DFT results

Q: What does r2SCAN give for a neutral Tc vacancy (6-fold site) in C14 Laves phase ScTc2 [P63/mmc] (36-atom cell, Sc-rich)?
A: The formation enthalpy is 2.32 eV.